AlF3 in its bulk form (R-3c), etch reaction AlF3(s) + 2 Hacac(g) → AlF(acac)2(g) + 2 HF(g) | HSE06-D3(BJ)//r²SCAN+rVV10 (remark: only r2SCAN+rVV10 has a lab check's verdict) | overall energy of reaction per atom etched: 2.04 eV